Crystal & Symmetry & Theory & Remark & Enthalpy of formation [eV per atom] \\
\hline
SnVS$_2$Se$_2$ & P$\bar{6}$m2 & LDA & doubtful: it includes the strain energy of another functional's geometry & -0.48 \\
Au$_6$STeCl$_2$ & C2 & PBE & - & 0.09 \\
Mg10AlBi & C2 & SCAN & doubtful: it includes the strain energy of another functional's geometry & -0.02 \\
MoRuSe$_2$Te$_2$ & P2/m & LDA & doubtful: it includes the strain energy of another functional's geometry & -0.25 \\
RbLaIrO4 & I4mm & MACE-MPA-0 (machine-learned potential) & - & -1.89 \\
barium tin titanium oxide BaSnTi$_2$O$_6$ & P4/mmm & MACE-MPA-0 (machine-learned potential) & - & -2.78 \\
B20 RuGe & P2$_1$3 & LAK & doubtful: it includes the strain energy of another functional's geometry & -0.26 \\
TaW2ReSe8 (tantalum tungsten rhenium selenide) & Pmm2, #25 & PBE+D3(BJ) & - & -0.52 \\
ZrSiCSn & P3m1 & PBE & doubtful: the cell's symmetry or starting geometry may have kept it from a lower structure & 0.46 \\
hafnium molybdenum nitride HfMoN$_2$ & P$\bar{3}$m1 & LDA & - & -1.51 \\
vanadium molybdenum oxide V$_3$MoO$_6$ & R3 & r²SCAN & doubtful & -2.46 \\
gallium aluminum arsenide GaAlAs$_2$ & F$\bar{4}$3m & revPBE & doubtful: it includes the strain energy of another functional's geometry & -0.42 \\
MoNbS$_2$Se$_2$ & P3m1 & r²SCAN & doubtful: it includes the strain energy of another functional's geometry & -0.95 \\
intermetallic Mo$_2$NiCo & P3m1 & MACE-MPA-0 (machine-learned potential) & - & 0.23 \\
strontium titanium tin oxide Sr$_2$TiSnO$_6$ & P4/mmm & PBEsol & - & -2.76 \\
tungsten molybdenum rhenium sulfide W$_2$MoReS$_8$ & P$\bar{6}$m2 & PBE+D3(BJ) & - & -0.83 \\